Simulation summary

BaIn2P2 (space group No. 194), T = 600 K | r²SCAN+rVV10 | cutoff frequency for 50% of the phonon heat transport in 100 nm grains: 61 cm^-1 | cutoff frequency for 90% of the phonon heat transport in 100 nm grains: 112 cm^-1
AsP3 (space group Cm), at 300 K | r²SCAN+rVV10 | median heat-carrier speed in the least thermally conductive direction: 1.1 km s⁻¹ | κ-weighted median phonon lifetime for transport along the least conductive direction: 31 ps